First-principles data

r²SCAN on HSE06 geometries gives a nitrogen–vacancy defect pair (N(O)–V(Zn)) in IGZO (space group P2/m, monoclinic) (Ga and Zn ordered in rows, charge -2, spin 1/2, on the O site with 2 Ga and 2 Zn at a mean 2.03 Å, about Cs symmetry, nucleus: Ga with 4 O at 1.89 to 2.05 Å and 1 N at 1.90 Å, 1.9 Å from the atom with the most spin, mean of 2 alike) (remark: the isotropic part lacks core polarization; in a test radical the isotropic part was over 25% off the all-electron value) an isotropic ⁶⁹Ga hyperfine coupling a of -142 MHz and an axial ⁶⁹Ga hyperfine coupling b (A∥ = a + 2b) of 2.04 MHz.